Task: estimate the RPBE at r2SCAN's lattice result for the oxygen-zirconium pair (O_N–Zr_Al) in AlN (defect charge -1, Cs point symmetry).
Answer: mean separation of the defect's oxygen atom from 2 neighbouring aluminum atoms 1.784 Å